Calculated properties

YIr (space group Cmcm) | DFT (r2SCAN) | mass per unit volume: 10.77 g/cm³ | E_compound − E_competing phases: 60 meV atom⁻¹ | cohesive energy: 6.43 eV per atom | N(E_F): 0.26 per eV per atom